DFT results

Cu self-diffusion (bulk)
functional: RPBE+D4
remark: the same calculation in r2SCAN missed its lab check
formation energy of the Cu vacancy: 1.71 eV
formation energy of the Cu self-interstitial: 3.99 eV